Calculated properties

Crystal & Space group & System & Functional & Remark & Result & expt. \\
\hline
EuIrP & P2_13, cubic & - & PBE+U & - & largest on-site spin moment 6.710 μ_B & - \\
W3MoO12 & Pmm2, orthorhombic & (001)-plane biaxial strain: -4.5%, cell clamped out of plane & PBEsol & doubtful: the gap is so narrow that the bands may be inverted & directionally averaged hole effective mass (harmonic mean) 1.496 m_0 & - \\
zinc-blende SnC & F-43m, cubic & - & PBEsol & - & volume 15.9 A^3/atom & - \\
AuCu3Sn4 & P2/m, monoclinic & - & MACE-MPA-0 (machine-learned potential) & without LO-TO splitting & highest-frequency Γ mode without LO–TO splitting 205 cm⁻¹ & - \\
TiMoAlC & P-3m1, trigonal & at a pressure of 2 GPa & PBE & - & D(E) averaged from about 0.2 eV below to about 0.2 eV above EF 0.304 states/eV per atom & - \\
SnSiO4 & Pc, monoclinic & biaxially strained by +1% in the (001) plane & rigid-ion Morse (force field) & doubtful: it relaxed to a cell whose proportions differ from the given one's by over 8% & strain energy per atom 2.333 meV per atom; mean biaxial stress (tension positive) 2.248 GPa & - \\
Pb5CdTe6 & C2/m & -2% uniaxial strain along [100] & PBEsol & - & strain energy per atom 1.691 meV per atom; uniaxial stress (tension positive) -0.831 GPa & - \\
ZrTaSi2 & R-3m, rhombohedral & - & PBE & - & D(E) averaged from about 0.2 eV below to about 0.2 eV above EF 0.582 states/eV per atom; Fermi velocity averaged over the Fermi surface 4.315 10⁵ m/s; orientationally averaged unscreened plasma frequency 4.345 eV; in-plane Drude plasma frequency 4.356 eV; bare c-axis plasma frequency ωp,c 4.321 eV; product of resistivity and electron mean free path, averaged over directions 12.94 10⁻¹⁶ Ω m² & - \\
In2SeS & P-3m1 & -3% biaxial strain in the (0001) plane & PET-OMAD-S+D3(BJ) (machine-learned potential) & - & volume 25.0 A^3/atom & - \\
ReCl6 & R-3, rhombohedral & at a pressure of 4 GPa & PBEsol & - & magnetization M 0.13 μB per atom & - \\
Sr4PtO6 & R-3c, rhombohedral & uniaxial strain ∥ [1-100]: +2%, transverse dimensions constant & PBEsol & - & average nearest-neighbour interatomic distance 2.244 angstrom; shortest Sr–neighbor distance in the first coordination shell 2.454 angstrom; longest Sr–X distance (X = first-shell neighbor) 2.819 angstrom & - \\
PtAgCu2 & P2/m, monoclinic & - & SevenNet-0 (machine-learned potential) & - & volume 14.5 A^3/atom & - \\
Sn2SSe & P2_1/c, monoclinic & - & LDA & - & energy relative to the ordered Pmn21 structure 1.934 meV per atom & - \\
TaSbO5 & Pm, monoclinic & under uniaxial strain of +1.2% in the [010] direction & PBE & without LO-TO splitting & highest-frequency Γ mode without LO–TO splitting 859 cm⁻¹ & - \\
ScGaAl2N4 & Cm, monoclinic & - & PET-OMat-S (machine-learned potential) & - & formation energy from the elements -1.21 eV atom⁻¹ & - \\
HfTiSi2O8 & Pmmm, orthorhombic & - & r2SCAN & - & formation energy from the elements -3.06 eV atom⁻¹ & - \\
Mg3NiO4 & Pm-3m, cubic & - & CHGNet 0.3.0 (machine-learned potential) & not the ground state & GH 69.18 GPa; E_Hill 177.5 GPa; stiffness matrix element C11 213.6 GPa; stiffness matrix element C12 97.79 GPa; stiffness matrix element C44 77.91 GPa; Voigt-Reuss-Hill Poisson ratio ν_VRH 0.283 & - \\
ZrGe2SiO8 & P3, trigonal & - & PBE & - & volume 19.7 A^3/atom & - \\
MgZnPb2Sb4 & I-4 & - & MACE-MPA-0 (machine-learned potential) & without LO-TO splitting & highest-frequency Γ mode without LO–TO splitting 263 cm⁻¹ & - \\
PtPdNi2 & I-4m2, tetragonal & - & PET-OMat-S (machine-learned potential) & - & formation energy from the elements -0.03 eV atom⁻¹ & - \\
Sr2VSnS6 & P-3m1 & - & PBEsol & - & lattice parameter a 6.558 angstrom; c-axis length 5.923 angstrom; calculated density 4.044 g cm⁻³; average nearest-neighbour interatomic distance 2.587 angstrom; shortest Sr–neighbor distance in the first coordination shell 3.263 angstrom; longest Sr–X distance (X = first-shell neighbor) 3.281 angstrom & - \\
InCuO & C2/c, monoclinic & - & r2SCAN & - & volume 18.1 A^3/atom & - \\
Mg2CdZn3O6 & Pmmm & -0.8% biaxial strain in the (001) plane & PBE0@PBE & - & calculated direct band gap 3.809 eV & - \\
W4S3Se5 & P3m1, trigonal & - & rev-vdW-DF2 & - & volume 19.6 A^3/atom & - \\
zinc-blende ZnS & F-43m, cubic & biaxially strained by +1.5% in the (110) plane & PBEsol & - & calculated density 4.127 g cm⁻³; average nearest-neighbour interatomic distance 2.330 angstrom; shortest S–neighbor distance in the first coordination shell 2.330 angstrom; longest S–X distance (X = first-shell neighbor) 2.341 angstrom & unstrained ZnS (sphalerite, F-43m): density = 4.079 g/cm³ \\
MoVS4 & - & 2D form, +0.8% in-plane uniaxial strain perpendicular to the shortest lattice vector & PW91 & - & calculated E_gap 0.00 eV & - \\
Tl2NiAsO4 & P21 & - & PBE+U & - & formation energy from the elements -1.22 eV atom⁻¹ & - \\
Mg3PbS4 & Pm-3m, cubic & - & PET-OMat-S (machine-learned potential) & - & volume 20.7 A^3/atom & - \\
MnFePdNi5 & P4/mmm & - & AM05 & - & D(E) averaged from about 0.2 eV below to about 0.2 eV above EF 0.778 states/eV per atom; spin polarization near EF -35.13 %; largest on-site spin moment 3.225 μ_B & - \\
CrSi2-type TaGe2 & - & uniaxial strain ∥ [0001]: +3%, transverse dimensions constant & optB88-vdW & doubtful & strain energy per atom 15.97 meV per atom & - \\
Co3Ag & P-6m2, hexagonal & keeping the Co3Pd lattice & LDA & - & D(E) averaged from about 0.2 eV below to about 0.2 eV above EF 0.899 states/eV per atom; Fermi velocity averaged over the Fermi surface 3.010 10⁵ m/s; spin polarization near EF -56.64 %; largest on-site spin moment 1.562 μ_B & - \\
Sr2NbTiO6 & P4/mmm, tetragonal & - & r2SCAN & - & D(E) averaged from about 0.2 eV below to about 0.2 eV above EF 0.186 states/eV per atom & - \\